| compound | theory | remark | result |
|---|---|---|---|
| Zr3Ru–HfO2 interface | r²SCAN with HSE06 band edges | a learned potential made the glass; doubtful | p-SBH 4.42 eV |
| LaOF (001) (P4/nmm) deposited on Ge (100) (Fd-3m), coincidence cell 2 | r²SCAN+rVV10 with HSE06 band edges | - | valence band step from Ge to LaOF -3.63 eV; conduction band step from Ge to LaOF 2.09 eV |
| Ge/GaAs0.5P0.375Sb0.125 on GaAs(110) | HSE06 + SOC | - | valence band step from GaAs0.5P0.375Sb0.125 to Ge 0.471 eV; calculated band gap E_g of Ge 0.711 eV; calculated band gap E_g of GaAs0.5P0.375Sb0.125 1.35 eV |
| Sn (101) (I41/amd)/TiSi2 (021) (Cmcm) interface | r²SCAN+rVV10 | - | work per unit area to separate the interface into two free surfaces 1.48 J m-2; shortest nearest-neighbor distance across the interface 2.61 angstrom; work function difference (Sn minus TiSi2) -0.577 eV |
| NaI (100) (Fm-3m)/MgTa2O6 (100) (P42/mnm) interface | r²SCAN+rVV10 | - | work per unit area to separate the interface into two free surfaces 0.542 J m-2; shortest nearest-neighbor distance across the interface 2.28 angstrom; dipole potential step across the interface -0.774 eV |
| Rb2Se3 (110) (Cmc21) deposited on Si (111) (Fd-3m) | r²SCAN+rVV10 with HSE06 band edges | - | valence band step from Si to Rb2Se3 -0.776 eV; conduction band step from Si to Rb2Se3 -0.348 eV |
| Si/Si1−xGex (x = 0.46875) heterojunction, (001) orientation, at the in-plane lattice constant of Si0.75Ge0.25 | HSE06 + SOC | - | conduction band step from Si to Si0.53125Ge0.46875 0.324 eV; valence band step from Si0.53125Ge0.46875 to Si -0.365 eV; calculated band gap E_g of Si 0.961 eV; calculated band gap E_g of Si0.53125Ge0.46875 0.920 eV |
| Au (100) (Fm-3m)/KCuO2 (010) (Cmcm) interface | r²SCAN+rVV10 with HSE06 band edges | this method failed a lab check: a barrier's change between two metals on one substrate | n-SBH 1.67 eV; p-SBH 1.27 eV |
| Au on BeTe(001) | r2SCAN meta-GGA | - | interface energy per unit area 0.784 J m-2 |
| GaN/In0.125Al0.625Ga0.25N heterojunction, (10−10) orientation, at the in-plane lattice constant of GaN | HSE06 + SOC | this method failed a lab check: barrier for holes | valence band step from In0.125Al0.625Ga0.25N to GaN 0.244 eV |
| TiRu (111) (Pm-3m)/CdS (0001)A (P63mc) interface, coincidence cell 3 | r²SCAN+rVV10 with HSE06 band edges | this method failed a lab check: a barrier's change between two metals on one substrate | n-SBH -0.0705 eV; p-SBH 2.26 eV |
| MgPd (111) (Pm-3m)/Sb (0001) (R-3m) interface | r²SCAN+rVV10 | - | work per unit area to separate the interface into two free surfaces 1.76 J m-2; shortest nearest-neighbor distance across the interface 2.74 angstrom; work function difference (MgPd minus Sb) 0.188 eV |
| Ga2AsP (112) (P-4m2) [zincblende (110)] deposited on LaAlO3 (10-14) (R-3c) | r²SCAN+rVV10 with HSE06 band edges | - | valence band step from LaAlO3 to Ga2AsP 3.79 eV; conduction band step from LaAlO3 to Ga2AsP 0.306 eV |
| R-3c InF3(0001) on P63/mmc MoTe2(0001) | r²SCAN+rVV10 with HSE06 band edges | - | valence band step from MoTe2 to InF3 -4.33 eV; conduction band step from MoTe2 to InF3 0.903 eV |
| Pm-3m CsPbCl3(110) on Pnma CsPbBr3(010) | r²SCAN+rVV10 | - | work per unit area to separate the interface into two free surfaces 0.300 J m-2; shortest nearest-neighbor distance across the interface 2.82 angstrom; dipole potential step across the interface -0.267 eV |
| PbBrF (001) (P4/nmm)/ScPdSb (100) (F-43m) interface | r²SCAN+rVV10 | - | work per unit area to separate the interface into two free surfaces 0.428 J m-2; shortest nearest-neighbor distance across the interface 2.68 angstrom; dipole potential step across the interface 0.230 eV |